| Compound | Symmetry | Method | Remark | ΔH_f [eV/atom] | experiment |
|---|---|---|---|---|---|
| SnGe | C2/m | revTPSS | - | 0.0 | - |
| Zr2NbC | P6_3/mmc | PET-OMat-S (machine-learned potential) | - | -0.4 | - |
| cadmium tin arsenide (CdSnAs2) | Aem2 | DFT (LDA) | - | -0.1 | CdSnAs2 (I-42d): formation enthalpy = -60.7 kJ/mol, or -0.157 eV/atom |
| hafnium silicate (HfSiO4) | Pmc2_1 | LAK | doubtful: it includes the strain energy of another functional's geometry | -3.3 | HfSiO4 (hafnon (zircon structure), I41/amd): formation enthalpy = -2050.6 kJ/mol, or -3.5422 eV/atom (298 K, drop solution calorimetry) |
| Ta3Si3CGe5 | P3m1 | PET-OMat-S (machine-learned potential) | - | 0.4 | - |
| ScAlN2 | C2/m | PW91 | doubtful: it includes the strain energy of another functional's geometry | -1.6 | - |
| MnAl3O6 | R3 | DFT-PBEsol | - | -2.7 | - |
| CaPt5 | P6/mmm | AM05 | doubtful: it includes the strain energy of another functional's geometry | -0.5 | - |
| AlBN2 | P-3m1 | r²SCAN+rVV10 | doubtful | -0.6 | - |
| hafnium lead carbide MAX phase | - | DFT (r2SCAN) | - | -0.8 | - |
| CrNbN2 | R-3m | SevenNet-l3i5 (machine-learned potential) | - | -0.5 | - |
| AuAlTe2 | R3m | DFT-PBE | - | -0.1 | - |
| MoReS4 | P-3m1 | BLYP | doubtful: it includes the strain energy of another functional's geometry | -0.5 | - |
| HfZr3SSe7 | P3m1 | PBE+D3(BJ) | - | -1.4 | - |
| HfZr3S8 | P-4m2 | WC | doubtful: it includes the strain energy of another functional's geometry | -1.4 | - |
| SiGeC4As8 | P-43m | DFT-PBE | - | 1.5 | - |